Calculated properties

compound	case	method	remark	result
SiClCH3* → CH3* + SiCl* on Si-terminated NbSi2(10-12)	-	RPBE//rev-vdW-DF2	not checked against measurements	surface reaction energy ΔE, each adsorbate in its own cell -0.35 eV
reaction CH3N(CH)CH2CN(CH3)CH3* + O* → CH3N(C)CH2CN(CH3)CH3* + OH* on the Ni(111) surface	-	optB88-vdW//rev-vdW-DF2	not checked against measurements	surface reaction energy ΔE, each adsorbate in its own cell -0.27 eV
surface reaction SiClI_ads → SiI_ads + Cl_ads on CoSi(100), Co/Si termination	-	optB88-vdW//rev-vdW-DF2	not checked against measurements	surface reaction energy ΔE, each adsorbate in its own cell -0.08 eV
glassy AlN	reaction Al-N + H2O → Al-OH + H-N of one molecule with one Al-N bond, arithmetic mean across 2 typical bonds	r2SCAN+rVV10	this method missed its lab check on reaction energies; a learned potential made the glass; the search is unsure in glasses with a metal; many such bonds gave no path; at some sites the attacked bond doesn't fully break	ΔrE relative to the infinitely separated molecule and glass, negative if exoergic 0.90 eV